DFT results

According to optPBE-vdW, LiSnS₂ (112̄0) (R3̄m) (film 9.4 angstroms in thickness) has a workfunction of 4.76 eV.

At the HSE06 hybrid DFT level, a slab model of the (100) surface of WCo₂Ni (thickness ≈ 9 Å, indexed as {110} in the underlying tetragonal cell, Fe substituted for the outermost Co) (remark: doubtful) shows a workfunction of 4.56 eV.

According to r2SCAN meta-GGA, FePdSb₄ (010) (P2₁/c) (film 9.5 angstroms in thickness) (remark: doubtful: the cells may differ in a second way, such as a distortion that only some of them made, so their differences needn't come from the stated change) has a workfunction of 4.47 eV.

According to r2SCAN+rVV10, SrPdAl₃ (100) (I4mm) (film 13.0 angstroms in thickness) has a workfunction of 3.88 eV.

According to DFT (PBEsol), a (101) film of Fe8N (about 8 Å thick, with Mn for the outermost Fe) has a workfunction of 4.70 eV.

At the r2SCAN+D3(BJ) level, a 2D slab of NbMoS₄ (Pmmn) (2 layers thick) shows a workfunction of 6.21 eV.

At the DFT (PBEsol) level, ScPt₂In (110) (Fm3̄m) (film 11.5 angstroms in thickness) shows a workfunction of 4.21 eV.

At the SG4 level, Sc₄RhCu₂Ga (101̄0) (R3̄m) (film 5.3 angstroms in thickness) shows a workfunction of 3.32 eV.

According to HSE06 hybrid DFT, PdAuSn₆Sb₂ (100) (C2) (film 17.4 angstroms in thickness) (remark: doubtful: the cells may differ in a second way, such as a distortion that only some of them made, so their differences needn't come from the stated change) has a workfunction of 4.31 eV.

According to DFT (PBEsol), the (100) surface of HfNbAg (P4/nmm) (5.1 Å film) has a workfunction of 3.75 eV.

At the v2-sregTM level, a (101) film of Ta2Al (about 10 Å thick, with B for the outermost Al) shows a workfunction of 3.74 eV.

According to PBEsol+SOC, plutonium (001) (Fddd) (film 10.5 angstroms in thickness) has a workfunction of 3.72 eV.

At the HSE06 hybrid DFT level, Ru₅Co₃ (112̄0) (P3m1) (film 4.0 angstroms in thickness) (remark: doubtful) shows a workfunction of 4.20 eV.

According to HSE06 hybrid DFT, TiNb₄Mo₅ (110) (P4/mmm) (film 9.0 angstroms in thickness) has a workfunction of 4.57 eV.

According to HSEsol, Co₄Ni₃ (0001) (P6₃/m) (film 9.9 angstroms in thickness) has a workfunction of 4.74 eV.

According to rev-vdW-DF2, a slab model of the (101) surface of TaAu (~12 Å slab cut parallel to {111} of the cubic parent structure, with Nb occupying the outermost Ta sites) has a workfunction of 4.79 eV.